crystal; symmetry; system; functional; theoretical E_gap [eV]
Ta5MoC3N3; P3m1; -1% uniaxial strain along [11-20]; PBEsol; 0.0
Al₃B₂N₆Y; Cm; -; LDA; 0.9